Computed values

* a-Se37S29Ge18In16: r²SCAN+rVV10 (remark: a learned potential made the glass; this method failed its lab check; its conductivities tend to be low) Allen-Feldman thermal conductivity at 300 K 0.171 W/(m K), thermal diffusivity at 300 K 0.124 mm²/s
* amorphous Al60Mg34Zr6 oxide: r²SCAN+rVV10 (remark: a learned potential made the glass; this method failed its lab check; its conductivities tend to be low) Allen-Feldman thermal conductivity at 300 K 1.43 W/(m K), thermal diffusivity at 300 K 0.569 mm²/s
* a-Zr0.77Ti0.23O2: r²SCAN+rVV10 (remark: a learned potential made the glass; this method failed its lab check; its conductivities tend to be low) Allen-Feldman thermal conductivity at 300 K 1.10 W/(m K), thermal diffusivity at 300 K 0.421 mm²/s
* a-Si0.42N0.35H0.23 (density 2.465 g/cm³): r²SCAN+rVV10 (remark: a learned potential made the glass; this method failed its lab check; its conductivities tend to be low) Allen-Feldman thermal conductivity at 300 K 0.900 W/(m K), thermal diffusivity at 300 K 0.468 mm²/s
* a-Al2O3-Nb2O5-MgO-HfO2 (27.3 mol% MgO, 22.7 mol% Nb2O5 and 21.2 mol% HfO2, balance Al2O3): r²SCAN+rVV10 (remark: a learned potential made the glass; this method failed its lab check; its conductivities tend to be low) Allen-Feldman thermal conductivity at 300 K 0.920 W/(m K), thermal diffusivity at 300 K 0.385 mm²/s
* a-SiO0.71N0.86: r²SCAN+rVV10 (remark: a learned potential made the glass; this method failed its lab check; its conductivities tend to be low) Allen-Feldman thermal conductivity at 300 K 1.20 W/(m K), thermal diffusivity at 300 K 0.606 mm²/s
* a-S35Sb33Ge32: r²SCAN+rVV10 (remark: a learned potential made the glass; this method failed its lab check; its conductivities tend to be low) Allen-Feldman thermal conductivity at 300 K 0.176 W/(m K), thermal diffusivity at 300 K 0.123 mm²/s
* a-La2O3-HfO2-SiO2 (27.5 mol% HfO2 and 19.8 mol% SiO2, balance La2O3): r²SCAN+rVV10 (remark: a learned potential made the glass; this method failed its lab check; its conductivities tend to be low) Allen-Feldman thermal conductivity at 300 K 0.698 W/(m K), thermal diffusivity at 300 K 0.323 mm²/s
* a-Al2O3-HfO2-Nb2O5 (28.5 mol% Al2O3 and 17.5 mol% Nb2O5, balance HfO2): r²SCAN+rVV10 (remark: a learned potential made the glass; this method failed its lab check; its conductivities tend to be low) Allen-Feldman thermal conductivity at 300 K 0.888 W/(m K), thermal diffusivity at 300 K 0.357 mm²/s
* a-Se37Sb34S29: r²SCAN+rVV10 (remark: a learned potential made the glass; this method failed its lab check; its conductivities tend to be low) Allen-Feldman thermal conductivity at 300 K 0.172 W/(m K), thermal diffusivity at 300 K 0.126 mm²/s
* amorphous ZnO-doped SiO2 (18 mol% ZnO): r²SCAN+rVV10 (remark: a learned potential made the glass; this method failed its lab check; its conductivities tend to be low) Allen-Feldman thermal conductivity at 300 K 0.849 W/(m K), thermal diffusivity at 300 K 0.484 mm²/s
* a-SiO2-P2O5-K2O (20 mol% P2O5 and 13.3 mol% K2O, balance SiO2): r²SCAN+rVV10 (remark: a learned potential made the glass; this method failed its lab check; its conductivities tend to be low) Allen-Feldman thermal conductivity at 300 K 0.612 W/(m K), thermal diffusivity at 300 K 0.353 mm²/s
* a-Se71Ag22In7: r²SCAN+rVV10 (remark: a learned potential made the glass; this method failed its lab check; its conductivities tend to be low) Allen-Feldman thermal conductivity at 300 K 0.179 W/(m K), thermal diffusivity at 300 K 0.114 mm²/s
* a-B2O3-P2O5 (30 mol% P2O5, balance B2O3): r²SCAN+rVV10 (remark: a learned potential made the glass; this method failed its lab check; its conductivities tend to be low) Allen-Feldman thermal conductivity at 300 K 0.743 W/(m K), thermal diffusivity at 300 K 0.412 mm²/s
* amorphous Ga2O3/Al2O3-doped ZnO (6.7 mol% Ga2O3 and 5.6 mol% Al2O3): r²SCAN+rVV10 (remark: a learned potential made the glass; this method failed its lab check; its conductivities tend to be low) Allen-Feldman thermal conductivity at 300 K 0.756 W/(m K), thermal diffusivity at 300 K 0.284 mm²/s
* a-HfO2-ZrO2-Al2O3-La2O3 (28.9 mol% ZrO2, 8.3 mol% Al2O3 and 2.8 mol% La2O3, balance HfO2): r²SCAN+rVV10 (remark: a learned potential made the glass; this method failed its lab check; its conductivities tend to be low) Allen-Feldman thermal conductivity at 300 K 0.857 W/(m K), thermal diffusivity at 300 K 0.342 mm²/s